First-principles data

Crystal	Symmetry	System	Method	Remark	Result
YSiO	P4/nmm	-	r2SCAN	-	shear modulus 44 GPa; Young's modulus 114 GPa
Ga2TeS2	I41md	-	r2SCAN+rVV10, without spin-orbit coupling, averaged at 300 K, over all directions	-	mean hole mass 2.32 mₑ
Nd5Sb3	P63/mcm	-	r2SCAN	-	shear modulus 35 GPa; Young's modulus 88 GPa
Cd2SeS	P-4m2	-	r2SCAN+rVV10	-	elongation of the equilibrium shape 1; flatness of the equilibrium shape 1.01; share of the equilibrium shape on its main form of face 64 %; mean surface energy of the equilibrium shape 0.52 J/m²; formation energy of a 5 nm particle -0.635 eV per atom; sphericity of the equilibrium shape 0.92
Sr7Pb3N2	I4/mmm	-	r2SCAN	-	bulk modulus 35 GPa
Sr8RhPa3F44	P1	-	r2SCAN	the magnetic order is undecided	largest atomic moment 0.90 μB; magnetisation 0.03 T; lead of parallel spins over the best other order 0.0 meV per magnetic atom
BiSc7In8Se16	C2/m	-	r2SCAN	-	volume 26 Å³ per atom
Li4Zr3O8	P2/c	-	r2SCAN	-	shear modulus 64 GPa; Young's modulus 162 GPa
Mg3BN3	P4/mmm	-	r2SCAN	-	shear modulus 60 GPa; Young's modulus 154 GPa
GaO	Imm2	-	r2SCAN+rVV10	-	density 4.72 g/cm³; energy above competing phases 45 meV/atom; cohesive energy 4.69 eV/atom
TaSi2	I4/mmm	(110) surface	r2SCAN	-	surface energy 2.3 J/m²
Ag2BeGeSe4	I-4	(102) slab	r2SCAN+rVV10	-	surface energy 0.6 J/m²
YCu6Ga6	Immm	-	r2SCAN	-	formation energy -0.3 eV per atom
Hf2Cu2Ga3	I4/mmm	-	r2SCAN	-	density 10.32 g/cm³; energy above competing phases 266 meV/atom; cohesive energy 4.31 eV/atom; states at Fermi level 0.47 per eV per atom
Ce2Co3Ge5	Ibam	-	r2SCAN	-	shear modulus 67 GPa; Young's modulus 165 GPa
stibioclaudetite (SbAsO3)	P21/c	-	evGW0 from r2SCAN	-	least direct gap by evGW0 5.57 eV
Ag2Au2In	C2/c	-	r2SCAN	-	volume 18 Å³ per atom
HfVGe	I4/mmm	(112) slab	r2SCAN	-	surface energy 2.0 J/m²
Mg5CdS6	C2/m	vacancy on the Cd sublattice	the study of a defect (r2SCAN, against HSE06's band edges)	-	defect's formation energy in mid-gap, under the growth that favours it 0.16 eV
Ba4SrSn5O15	P4/mmm	-	r2SCAN	-	bulk modulus 160 GPa
Mg2Zn3	R-3m	-	r2SCAN	-	shear modulus 34 GPa; Young's modulus 88 GPa
GdAg3Br6	C2	(021) surface	r2SCAN+rVV10	perhaps lowered by a distortion	surface energy 0.3 J/m²
LuRhIn	Pnma	-	r2SCAN	-	net magnetic moment 0.0 μB per atom
RhZn8Si7Sb16	I-4	-	HSEsol	-	net magnetic moment 0.0 μB per atom